| formula | symmetry | case | theory | remark | result |
|---|---|---|---|---|---|
| wurtzite ZnO | P63mc | Na on Zn's site next to Na on Zn's site, charge -1, spin 1/2, about Cs symmetry | r²SCAN on HSE06 geometries | - | integrated spin density summed over all Na sites 0.00 electrons; integrated spin density summed over all O sites 0.90 electrons; integrated spin density summed over all Zn sites 0.09 electrons |
| alpha-Al<sub>2</sub>O<sub>3</sub> | - | Fe in an interstitial position (Fe<sub>i</sub>), q = +3, 1 unpaired spin | r2SCAN | - | on-site force constant of Fe along the softest direction 37.2 eV/Å²; on-site IFC of Fe (intermediate axis) 38.8 eV/Å²; on-site spring constant k<sub>max</sub> of iron in the direction of greatest stiffness 46.0 eV/Å² |
| amorphous In-Zn oxide (In:Zn = 1:5) | - | O atom (bonded to 4 Zn at 1.96 to 2.09 Å), defect-free, quenched sample 6 | r²SCAN with semicore states | such values missed their lab check; a learned potential made the glass | ¹⁷O C_Q 2.32 MHz |
| gaseous c-C5F10 | - | name: decafluorocyclopentane | G0W0@ωB97X-D3(BJ)//ωB97X-D3(BJ) | not checked against measurements | BE of occupied level 9 (levels counted from the highest, degeneracies grouped) 20.5 eV; BE of occupied level 10 (levels counted from the highest, degeneracies grouped) 21.3 eV; BE of occupied level 11 (levels counted from the highest, degeneracies grouped) 21.9 eV; BE of occupied level 12 (levels counted from the highest, degeneracies grouped) 23.1 eV; BE of occupied level 13 (levels counted from the highest, degeneracies grouped) 25.5 eV; BE of occupied level 14 (levels counted from the highest, degeneracies grouped) 28.7 eV |
| hydrolysis of the Si–N bond in the SiCN cluster model SiF<sub>3</sub>-NHCH<sub>3</sub> by H2O in aqueous solution | - | 3 additional explicit water molecules, pure water, associative mechanism | ωB97M-V/SMD//B3LYP-D4 | this method missed its lab check; a structure keeps a stray imaginary mode | E<sub>el</sub>(TS2, H transfer) − E<sub>el</sub>(separated reactants) -28.5 kJ/mol |
| bilayer of boron phosphide on MoSSe (S-Mo-Se from the bottom) midway between AbA Bc and AbA Ca stacking | - | stacking written from the bottom layer up, anion sites capitalized, lattice mismatch fully accommodated by strain | rev-vdW-DF2 | not checked against measurements | electrostatic potential jump from the vacuum below to the vacuum above 900.3 mV |
| amorphous indium hafnium zinc oxide (In:Hf:Zn = 3:1:2 in atomic ratio) with interstitial hydrogen | - | charge +1, hydroxyl O bonded to Zn at 2.08 Å and In at 2.11 and 2.15 Å, next O at 2.13 Å from H | r2SCAN | a learned potential made the glass; this method's wavenumbers just missed their lab check | O-H stretching vibration wavenumber without anharmonic correction 3670 cm-1; O–H distance 0.969 Å; net charge on H by Bader partitioning 0.57 e |
| hydroxyl-covered β-Ga<sub>2</sub>O<sub>3</sub>(010) slab with 5.8 terminal and 5.8 bridging OH per nm² of surface | - | C atom (in C4H10Ga; bonded to 2 H, C and Ga; C-C 1.54 Å, C-Ga 1.97 Å) of the adsorbed product of the step O-H* + GaEt3 → O-GaEt2* + C2H6, 0.73 nm⁻² coverage | r²SCAN+rVV10 | the product may have lower forms | carbon–hydrogen bond length 1.09 Å; vertical offset Δz from the highest non-H atom of the pre-adsorption surface 0.6 Å |